Simulation summary

1. NaPd2PtSi2 (Imm2): r2SCAN interband ε2 (3 eV) 9.1, interband ε2 (5 eV) 6.3
2. La2MgAs2 (P4/mbm): r2SCAN+rVV10 interband ε2 (3 eV) 10, interband ε2 (5 eV) 9.5
3. Sc2HfCo (Pnma): r2SCAN interband ε2 (3 eV) 16, interband ε2 (5 eV) 6.9
4. Y3MgCu8 (R3m): r2SCAN interband ε2 (0.5 eV) 114, interband ε2 (0.75 eV) 62, interband ε2 (1 eV) 38, interband ε2 (1.25 eV) 29, interband ε2 (1.5 eV) 20, interband ε2 (2 eV) 14
5. SrMgCu (Immm): r2SCAN interband ε2 (0.5 eV) 72, interband ε2 (0.75 eV) 52, interband ε2 (1 eV) 36, interband ε2 (1.25 eV) 25, interband ε2 (1.5 eV) 15, interband ε2 (2 eV) 11
6. La3Pt2AuIn3 (P-62m): r2SCAN interband ε2 (0.5 eV) 37, interband ε2 (0.75 eV) 21, interband ε2 (1 eV) 23, interband ε2 (1.25 eV) 31, interband ε2 (1.5 eV) 35, interband ε2 (2 eV) 17
7. Nb2N (Pnnm): r2SCAN interband ε2 (3 eV) 16, interband ε2 (5 eV) 12
8. Dy2Ni2Sn (P4/mbm): r2SCAN interband ε2 (0.5 eV) 54, interband ε2 (0.75 eV) 58, interband ε2 (1 eV) 29, interband ε2 (1.25 eV) 26, interband ε2 (1.5 eV) 28, interband ε2 (2 eV) 19
9. Mg5Au4Zn2 (C2/m): r2SCAN interband ε2 (0.5 eV) 84, interband ε2 (0.75 eV) 65, interband ε2 (1 eV) 48, interband ε2 (1.25 eV) 36, interband ε2 (1.5 eV) 27, interband ε2 (2 eV) 20
10. Sr2CaLaO4 (P2/m): r2SCAN interband ε2 (3 eV) 0.42, interband ε2 (5 eV) 0.98
11. Au4ZnIn (P21/m): r2SCAN interband ε2 (0.5 eV) 95, interband ε2 (0.75 eV) 49, interband ε2 (1 eV) 38, interband ε2 (1.25 eV) 28, interband ε2 (1.5 eV) 20, interband ε2 (2 eV) 13
12. SrPd4Al8 (I4/mmm): r2SCAN interband ε2 (0.5 eV) 62, interband ε2 (0.75 eV) 39, interband ε2 (1 eV) 34, interband ε2 (1.25 eV) 37, interband ε2 (1.5 eV) 27, interband ε2 (2 eV) 16